Task: estimate the r2SCAN meta-GGA result for a neutral Rh vacancy (4-fold site) in Ti2FeRh5B2 (P4/mbm) (40-atom cell, from the pure elements).
Answer: ΔEf 1.83 eV

Task: estimate the r2SCAN meta-GGA result for Co₂Ni₅Pd (No. 160).
Answer: near-Fermi-level density of states (DOS, window half-width ≈ 0.2 eV) 1.097 states/eV per atom, DOS spin polarization near EF -73.90 % and largest local magnetic moment (spin contribution) 1.976 μ_B

As measured, MoNiO4 (C2/m) has a band gap of 2.2 eV.
Q: What does HSE06 hybrid DFT give for MoNiO₄ (No. 63)?
A: The calculated electronic band gap is 4.27 eV.

Task: estimate the optPBE-vdW result for neutral antisite platinum on the phosphorus sublattice in BaP₂Pt (No. 10) (32-atom supercell, elemental reference states) (remark: doubtful: it includes the strain energy of another functional's geometry).
Answer: ΔEf 1.09 eV

Q: What does r2SCAN+rVV10 give for a phosphorus atom occupying a sulfur lattice site (site 3 of 5) in ordered Zr₀.₂Ti₀.₈S₂ (No. 164) (1 out of 30)?
A: The calculated E_gap (HOMO-LUMO) is 0.000 eV.

Task: estimate the r2SCAN+D3(BJ) result for a sheet of TeAsCl (P3m1) (2 layers) (remark: doubtful).
Answer: electron affinity (EA) 3.51 eV

Task: estimate the r2SCAN meta-GGA result for a silicon atom occupying a gallium lattice site in BGa₂Mg₃Ru₃ (No. 157) (1 out of 6).
Answer: substitutional energy -0.33 eV

Q: What does HSE06 hybrid DFT give for a (010) film of Ag₂F₄Pd (thickness ≈ 9 Å, indices referred to the ordered cell, Cl substituted for the outermost F)?
A: The electron affinity (EA) is 4.03 eV.

Task: estimate the r2SCAN+rVV10 result for Re substituting for Mn in a sheet of MgMn2O8 (1 in 6) (remark: doubtful).
Answer: IP 8.83 eV

Task: estimate the HSE06 hybrid DFT result for P substituting for S (site 2 of 2) in a sheet of NiCuS4 (1 in 24).
Answer: near-Fermi-level density of states (DOS, window half-width ≈ 0.4 eV) 0.265 states/eV per atom

Task: estimate the r2SCAN+SOC result for a mercury atom occupying a gallium lattice site in CGaTa₂ MAX phase (No. 194) (1 out of 8).
Answer: near-Fermi-level density of states (DOS, window half-width ≈ 0.4 eV) 0.354 states/eV per atom

Q: What does r2SCAN+rVV10 give for the (112̄0) AgAlCo₂ surface (No. 187) (6.7 Å thin film)?
A: The total magnetic moment per atom is 0.88 μB per atom.

Task: estimate the HSE06 hybrid DFT result for a rhodium atom occupying a cobalt lattice site in Al₃Co₂PtZr₃ (No. 189) (1 out of 6) (remark: doubtful: it relaxed to a cell whose proportions differ from the given one's by over 8%).
Answer: substitutional energy -1.87 eV

Q: What does MS1 give for a lithium atom occupying a copper lattice site (site 2 of 4) in Cu₄Pd (No. 84) (1 out of 32)?
A: The near-Fermi-level density of states (DOS, window half-width ≈ 0.4 eV) is 0.321 states/eV per atom.

Task: estimate the SevenNet-l3i5 (machine-learned potential) result for a neutral Si vacancy in Ba3SiO (Pnma) (40-atom cell, from the pure elements) (remark: doubtful: it relaxed to a cell whose proportions differ from the given one's by over 8%).
Answer: ΔEf 0.22 eV

Task: estimate the DFT (PBEsol) result for the (100) Al₃Pt surface (No. 62) (10.2 Å thin film).
Answer: γ_surf 1.70 J m-2